Computed values

At the r2SCAN and HSE06 level, C1 Cu1 O5 Sr2 in I4/m, #87 shows an electronic dielectric constant of 3.50, a lattice contribution to the permittivity ε_latt of 8.52, a refractive index n of 1.87, an optical birefringence of 0.128, a normal-incidence reflectivity from ε∞ of 0.092 and an electronic polarizability of 12.4 Å³ per formula unit.

According to r2SCAN and r2SCAN+rVV10, Ba5 Se1 Te4 in Immm, #71 has an electronic dielectric constant of 5.28, a lattice contribution to the permittivity ε_latt of 6.51, a refractive index n of 2.30, an optical birefringence of 0.003, a normal-incidence reflectivity from ε∞ of 0.155 and an electronic polarizability of 58.6 Å³ per formula unit.

According to HSE06, Ca1 Mg2 Sb2 in P3̄m1, #164 has an electronic dielectric constant of 8.92, a refractive index n of 2.99, an optical birefringence of 0.057, a normal-incidence reflectivity from ε∞ of 0.248 and an electronic polarizability of 24.4 Å³ per formula unit.

According to r2SCAN and r2SCAN+rVV10, Bi2OS2 in P4/nmm has an electronic dielectric constant of 13.6, a lattice contribution to the permittivity ε_latt of 121, a refractive index n of 3.68, an optical birefringence of 1.096, a normal-incidence reflectivity from ε∞ of 0.328 and an electronic polarizability of 20.9 Å³ per formula unit.

At the HSE06 level, Ba2 Ho1 In1 Se5 in Cmc2₁, #36 shows an electronic dielectric constant of 5.92, a refractive index n of 2.43, an optical birefringence of 0.086, a normal-incidence reflectivity from ε∞ of 0.174 and an electronic polarizability of 39.4 Å³ per formula unit.

At the HSE06 level, pseudo-hollandite TlCr₅S₈ shows an electronic dielectric constant of 8.70, a refractive index n of 2.95, an optical birefringence of 0.254, a normal-incidence reflectivity from ε∞ of 0.244 and an electronic polarizability of 44.6 Å³ per formula unit.

According to HSE06, Ag2 S3 Se1 Si1 Sr1 in P1, #1 has an electronic dielectric constant of 5.63, a refractive index n of 2.37, an optical birefringence of 0.202, a normal-incidence reflectivity from ε∞ of 0.166 and an electronic polarizability of 26.4 Å³ per formula unit.

According to HSE06, Sr2Co(OH)6 in P21/c has an electronic dielectric constant of 2.89, a refractive index n of 1.70, an optical birefringence of 0.007, a normal-incidence reflectivity from ε∞ of 0.067 and an electronic polarizability of 13.2 Å³ per formula unit.

According to r2SCAN, BaAu2O4 in I41/a has an electronic dielectric constant of 5.84, a lattice contribution to the permittivity ε_latt of 4.30, a refractive index n of 2.42, an optical birefringence of 0.354, a normal-incidence reflectivity from ε∞ of 0.172 and an electronic polarizability of 15.8 Å³ per formula unit.

According to r2SCAN, Y2MgSnO6 in R3 has an electronic dielectric constant of 3.80, a lattice contribution to the permittivity ε_latt of 9.26, a refractive index n of 1.95, an optical birefringence of 0.049, a normal-incidence reflectivity from ε∞ of 0.104 and an electronic polarizability of 14.4 Å³ per formula unit.

According to HSE06, F2 Mn3 O4 in P2₁/c, #14 has an electronic dielectric constant of 5.92, a refractive index n of 2.43, an optical birefringence of 0.358, a normal-incidence reflectivity from ε∞ of 0.174 and an electronic polarizability of 14.0 Å³ per formula unit.

At the r2SCAN level, Sr(BrO₃)₂·H₂O in C2/c, #15 shows an electronic dielectric constant of 2.92, a lattice contribution to the permittivity ε_latt of 5.84, a refractive index n of 1.71, an optical birefringence of 0.102, a normal-incidence reflectivity from ε∞ of 0.069 and an electronic polarizability of 14.7 Å³ per formula unit.